β-SiC, complex formed by P on the Si site and a Si vacancy defect, 3C polytype, charge state -1, point group Cs
functional: PBEsol at r2SCAN's lattice
minimum P-C bond distance at the defect site: 1.710 angstrom